DFT results

| formula | case | theory | remark | result |
|---|---|---|---|---|
| HCl adsorbed at the bare (110) facet of InP | coverage 0.68 per nm², reacted: split into Cl (on In) and H (on P), 1 Cl-H bond opened | ωB97M-V//r2SCAN+rVV10 | the same calculation in r2SCAN+rVV10 missed its lab check; other products may be lower | reactive chemisorption energy, gas-phase reference (negative = exothermic) -1.39 eV |
| InGaZnO$_4$ in the amorphous state | O atom (neighbours Ga at 1.87 Å (which has 4 O), In at 2.09 Å (6 O), In at 2.13 Å (5 O), Zn at 2.31 Å (5 O)), defect-free, quenched sample 7, rearranged to a lower-energy structure, broadened by 1 eV, energy axis aligned to the experimental ZnO peak | r2SCAN with half a core hole | not checked against measurements; a learned potential made the glass | O K-edge XANES peak height (absolute cross section, peak 1 of 2) 1.25 Mb; O K-edge absorption cross section at the 2nd of 2 peaks 0.92 Mb |
| Mo(110) with Co on 1/4 of the lattice sites of the first layer | - | r2SCAN+rVV10 | the added element's arrangement is assumed | vacuum work function 4.56 eV |
| gas-phase electron-impact dissociative ionization IrS + e⁻ → Ir⁺ + S + 2e⁻ | - | B2GP-PLYP-D3(BJ)//ωB97X-D3(BJ) | not checked against measurements; includes a large, rough spin-orbit shift; a ground state's spin is unsure | thermochemical reaction threshold ΔE(0 K) 13.15 eV |
| α-cristobalite SiO$_2$(101) with a single-silanol density of 4.9 nm⁻² | band of the O-H stretch of weakly hydrogen-bonded OH bonded to Si (one mode per cell) at the reacting site before the step O-H* + Si(nPr)Cl3 → O-Si(nPr)Cl2* + HCl, A$_{cell}$ = 1.6 nm² | rev-vdW-DF2 | - | mean bond distance of the stretching bonds 0.981 Å |
| w-AlN(0001) capacitor (Ag(110) electrodes, shorted, V = 0) | t$_{FE}$ = 8 cation layers, Ag (fcc) strained to the FE, abrupt interfaces, single domain, P pointing toward higher layer numbers | r2SCAN+rVV10 | not checked against measurements; the electrode is strained by up to 7.0%; an electrode reconstructed | out-of-plane component of the cation–anion relative polar displacement for cation layer 7 0.57 Å; out-of-plane component of the cation–anion relative polar displacement for cation layer 8 0.60 Å |
| homogeneous gas-phase protolytic reaction between TiCl$_4$ and HI producing TiCl$_3$I and HCl | - | ωB97M-V//ωB97X-D3(BJ) | this method missed its lab check on activation energies | ΔH‡(298 K) relative to separated reactants on the singlet surface 72.8 kJ/mol |
| pair of neutral Mg and Rh atoms in vacuum | state: lowest found, energy reference: free atoms | scalar-relativistic Hartree-Fock | not checked against measurements | E$_{int}$ at R = 1.8 Å 3.510 eV; E$_{int}$ at R = 2 Å 1.682 eV; E$_{int}$ at R = 2.2 Å 0.812 eV |
| a free-standing (112) film of 8 cation layers cut from tetragonal (P42/nmc) ZrO2 | indexed on a 3.6 × 3.6 × 5.2 Å cell, with 1 NH3 taken up on each face per 37 Å² cell | r2SCAN+rVV10 | not checked against measurements; it may have no barrier to the lower form; sensitive to the arrangement of H; only metastable | average cation–NH$_2$ bond length for NH$_2$ coordinated to 1 cation on the lower-vacuum-level face 2.05 Å; average net Bader charge of NH$_2$ with 1 cation neighbor at the lower-vacuum-level surface -0.58 e; mean cation–O bond length for 3-coordinate O on the lower-vacuum-level side 2.10 Å; Bader charge averaged over O sites bound to 3 cations on the face of lower vacuum level -1.32 e; average cation–OH bond length for OH coordinated to 1 cation on the lower-vacuum-level face 1.97 Å; average net Bader charge of OH with 1 cation neighbor at the lower-vacuum-level surface -0.65 e |
| N loss from HCN* to give CH* and N* on N-terminated ε-TaN(10$\bar{1}$1) | - | optB88-vdW//rev-vdW-DF2 | the same calculation in rev-vdW-DF2 missed its lab check; the barrier may be too low, as DFT didn't follow the whole path | activation energy (E$_a$) relative to the adsorbed reactant state 2.00 eV; transition-state energy relative to the gas-phase reactant -1.25 eV |
| a single W adatom on W(110) with Ge in a quarter of its top layer | - | RPBE | not checked against measurements; the added element's arrangement is assumed | adatom migration barrier for hopping in the most favorable direction 0.988 eV; exchange diffusion barrier with a surface atom 0.185 eV |
| amorphous phase of In-Ga-Zn-O with 3:1:2 cation stoichiometry | In atom (bonded to 5 O and 1 H; to 5 O without the defect; 1.90 Å from the defect) at an O vacancy holding two H (charge 0; as two H on metals; the missing O was bonded to 1 In, 1 Ga and 2 Zn; nearest metals Zn at 1.9 Å, Ga at 1.9 Å, Zn at 2.2 Å, In at 2.8 Å and Ga at 3.4 Å) | HSE06 on r2SCAN geometries | such values missed their lab check, which had only other elements; a learned potential made the glass; the sign means little, as η is near 1 | ¹¹⁵In quadrupolar coupling constant C_Q 188 MHz |
| amorphous phase of In-Ga-Zn-O with 1:1:4 cation stoichiometry | O atom (neighbours Zn at 1.95 Å (which has 4 O), Zn at 1.97 Å (3 O), Zn at 2.00 Å (4 O), In at 2.30 Å (5 O); 1.88 Å from the defect) at an O vacancy (charge +2; the missing O was bonded to 1 In and 3 Zn; nearest metals In at 2.0 Å, Zn at 2.4 Å, Zn at 2.4 Å, Zn at 2.5 Å and Zn at 3.1 Å) | LAK with a full core hole on r2SCAN geometries | such values missed their lab check; a learned potential made the glass | O K-edge NEXAFS onset shift referenced to the same atom without the defect -0.33 eV; O K-edge XAS centroid shift vs. the same atom in the defect-free structure -0.02 eV |
| Yb-substituted GaN in the layered hexagonal phase, kept flat, with Yb at 4.17% cation-site occupancy | zero stress, one Ga$_{46}$Yb$_2$N$_{48}$ special quasirandom structure (SQS) | DFT (LDA) | the same calculation in HSE06 missed its lab check; 4f levels left out | calculated VBM–CBM gap (counting any defect levels) 1.63 eV |
| gaseous RhS⁺ | quintet, cation of: rhodium monosulfide | ωB97M-V//ωB97X-D3(BJ) | the triplet is spin-contaminated, so the true gap may differ much | electronic energy of the triplet state with respect to the quintet state 0.20 eV |
| monoclinic HfO$_2$ | iridium in an interstitial position (Ir$_\text{i}$), μ$_{tot}$(q = 0) = 1 μB, μ$_{tot}$(q = -1) = 0 μB, q = 0 in a metastable atomic configuration | DFT-HSE06 | one charge is never the lowest (negative U) | generalized coordinate change ΔQ, charge states 0/-1 2.83 amu^½ Å; max. atomic displacement, 0/-1 0.16 Å |
| non-crystalline SiCN hydrogenated to 21 at.% H (cell formula Si$_{46}$N$_{32}$C$_{26}$H$_{28}$) | reaction Si-H + H2O → Si-OH + H2 of one molecule with one Si-H bond, one typical site, r(Si–H) = 1.46 Å, CN of attacked Si = 1 H + 3 N, CN of leaving H = 1 Si | r2SCAN+rVV10 | the glass is a bond-switching model; this glass's gap and easiest reactions may be those of defects | change in zero-point energy from the isolated gas molecule and empty glass to the transition state -0.03 eV; zero-point energy correction to the energy of reaction (from the gas-phase molecule and the empty glass, with the by-product released as free gas) -0.15 eV |
| amorphous In-Ga oxide (In:Ga = 2:1) | O atom (bonded to 2 In and 1 Ga; to 3 In and 1 Ga without the defect; 1.66 Å from the defect) at an O vacancy (charge +2; the missing O was bonded to 2 In and 1 Ga; nearest metals Ga at 1.8 Å, In at 2.5 Å, In at 2.6 Å, In at 2.9 Å and In at 3.4 Å) | HSE06 on r2SCAN geometries | such values missed their lab check; a learned potential made the glass; includes a lasting rearrangement of the glass; the sign means little, as η is near 1 | ¹⁷O quadrupole coupling constant (C_Q) -4.23 MHz |
| one Ta atom on free-standing monolayer GaSe with one Se vacancy in the upper face | at the transition state for passing through | r2SCAN+rVV10 | - | deformation energy of the sheet 4.51 eV |
| HfI$_4$ on a (2×2)-O overlayer at hcp hollows on Ru(0001), θ_O = 1/4 ML | molecular adsorption, coverage 0.99 nm⁻² | r2SCAN+rVV10 | partly dissociated, with a bond stretched by over 18%; a bond of the surface opens | net Bader charge of the adsorbate 0.61 e; ΔΦ$_{ads}$ -0.21 eV |
| splitting of adsorbed SiF$_3$CH$_3$ into adsorbed SiF$_2$CH$_3$ and one fluorine adatom on the silicon-terminated (10$\bar{1}$1) plane of hexagonal MoSi$_2$ | - | rev-vdW-DF2 | - | d(Si–F) at the transition state for the bond being cleaved 1.85 Å; magnitude of the imaginary frequency at the transition state in the rigid-slab approximation 140 cm-1; net atomic Bader charges summed over the adsorbate in the transition state -0.36 e; ZPVE correction to the forward barrier height -0.03 eV |
| H$_2$O* + I* → HI* + OH* step on the (111) surface of NiSi with mixed Ni/Si termination | - | optB88-vdW//rev-vdW-DF2 | the same calculation in rev-vdW-DF2 missed its lab check | E$_a$ relative to separately adsorbed reactants 0.55 eV |
| bare Cu(111) | reaction Hf(NO3)4 → HfN4O12* (with its ring open) at a full inhibitor layer of acetylacetone (enol) (bound by Hacac → C5H7O2* + ½ H2; 2.7 per nm²), less one molecule per cell,, 1.48 nm² cell | rev-vdW-DF2//r2SCAN+rVV10 | not checked against measurements | final-state energy with products adsorbed, relative to reactants at infinite separation -2.59 eV |
| 4H-SiC | oxygen–vacancy complex (O$_\text{C}$–Vac$_\text{Si}$), hk configuration, C(h) and Si(k) sites, total magnetic moment 1 μ_B for q = -1 and 0 μ_B for q = -2 | HISS | this method missed its lab check | ε(1−/2−) − E$_v$ 2.70 eV; E$_c$ − ε(1−/2−) 0.98 eV |